Calculated properties

formula; space group; system; method; remark; result
fluorinated (-111) surface of monoclinic HfO2 with 18.3 F atoms per nm²; -; "N atom (bonded to 2 C and Zr; one of 2 alike) of intact adsorbed ZrCp(NMe2)3, coverage 0.76 per nm²"; PBEsol ΔSCF on r2SCAN+rVV10 geometries; "not checked against measurements; the surface is metastable, as it has a lower form; partly dissociated, with a bond stretched by over 18%; a bond of the surface opens"; core-level N 1s binding-energy shift (relative to N bonded to 2 C and Zr in gaseous ZrCp(NMe2)3, a mean over 3 such atoms) 1.47 eV
gas-phase ion-pair formation e⁻ + RhCp(vtms) → RhCp⁻ + SiMe3(vinyl)⁺ + e⁻; -; vtms: vinyltrimethylsilane; B2GP-PLYP-D3(BJ)//ωB97X-D3(BJ); not checked against measurements; thermochemical threshold energy at 0 K 11.22 eV
amorphous oxide of In and Ga in the atomic ratio 3:1; -; O atom (bonded to 4 In at 2.10 to 2.37 Å), defect-free, quenched sample 5; LAK on r2SCAN geometries; "such values missed their lab check; a learned potential made the glass"; quadrupole coupling C_Q of ¹⁷O 2.48 MHz
thermal ALD of Ni2Al3 on Al-terminated Ni2Al3(10-11) from Ni(tmeda)Cl2, then Al(C2H5)3; -; doses: 10 Pa for 2 s then 100 Pa for 10 s, with 5 s purges, tmeda: tetramethylethylenediamine; a mean-field microkinetic model on rev-vdW-DF2 (worse than guessing on published processes); "this model missed its lab check; the precursor already loosens a ligand as it lands; the model has no sink for the precursor's carbon, so any that stays limits growth; saturation is unsure, as dense layers rebuild the surface; no growth of Ni2Al3, with solid C favoured; that may be false, as this functional puts deposition too far uphill; not yet steady; a gap in growth may be false, as a full layer can jam in the model"; "net Al growth per cycle (100 °C) 0.00 atoms/nm²; net Ni growth per cycle (100 °C) 0.00 atoms/nm²"
CH3CHCH2* → CH3CCH2* + H* on Al/Cu-terminated η2-CuAl(001) (axes b < c < a); -; -; optB88-vdW//rev-vdW-DF2; not checked against measurements; reaction energy (each species adsorbed separately) 0.68 eV
monoclinic ZrO2; -; nearest-neighbor Si_Zr–C_O pair, charge -1, spin 1/2, on the O site with 4 Zr at a mean 2.21 Å, about C1 symmetry, nucleus: Si with 3 O at 1.66 to 1.73 Å and 1 C at 1.86 Å, part of the defect, 1.86 Å from the atom with the most spin; hybrid DFT (HSE06); this charge is never the stable one; "net spin on the atom (in its Voronoi cell) 0.004 electrons; net s spin on the atom (in its PAW sphere) -0.005 electrons; net p spin on the atom (in its PAW sphere) -0.004 electrons; net d spin on the atom (in its PAW sphere) 0.005 electrons"
polar orthorhombic (Pca21) Hf0.5Zr0.5O2 with N on 1.56% of the anion sites and F on 1.56% of the anion sites; -; stress-free, one quasi-random Hf16Zr16O62NF cell, uniform polarization reversal with oxygen crossing the cation planes, through Pbcm; DFT (r2SCAN); "the same calculation in r2SCAN+rVV10 missed its lab check; real films switch at far lower fields"; "intrinsic coercive field from the path's steepest slope (forward) 17.1 MV/cm; intrinsic coercive field from the path's steepest slope (backward) 17.1 MV/cm"
α-quartz SiO2; P3_221; nearest-neighbor Mg_Si–Ge_Si pair, in its lowest form at each charge; DFT (r2SCAN); not checked against measurements; "transition level above valence band (-1/-2) 2.38 eV; pressure coefficient of the transition level's height above the valence band (-1/-2) 0 meV/GPa; pressure coefficient of the transition level's depth below the conduction band (-1/-2) 93 meV/GPa"
gaseous SiH(NH2); -; name: amidohydridosilicon; binary-encounter-Bethe (BEB) theory on Hartree-Fock orbitals with an ωB97M-V threshold; this method missed its lab check; peak total electron-impact ionization cross section 6.64 Å²
monoclinic Ga2O3; -; point defect Ca_Ga, charge 0, spin 1/2, on the Ga site with 6 O at a mean 2.00 Å, about C1 symmetry, nucleus: Ga with 6 O at 1.93 to 2.08 Å, 3.51 Å from the atom with the most spin; DD-PBE0 on HSE06 geometries; the isotropic part lacks core polarization; "isotropic ⁶⁹Ga hyperfine coupling a -6.52 MHz; axial ⁶⁹Ga hyperfine coupling b (A∥ = a + 2b) 0.42 MHz"
reaction AlI3* → AlI2* + I* on Al-terminated θ-CuAl2(001) precovered with 2.2 dmap per nm²; -; 1.83 nm² cell, dmap: 1-dimethylamino-2-propoxide; harmonic transition-state theory on RPBE//rev-vdW-DF2; "the surface itself rearranges; any barrier to entering the layer is left out; may be too fast, as any rise to the separated fragments isn't counted"; log10 of the reaction probability per collision from the gas (300 °C, if the layer doesn't block it) -3.9
CHCCHCCO adsorbed on Rh(100); -; -; rev-vdW-DF2; -; "shortest bond from adsorbate C to surface Rh 1.99 Å; C-H bond length within the adsorbate 1.10 Å; longest C-C bond length within the adsorbate 1.46 Å; C-O bond length within the adsorbate 1.19 Å"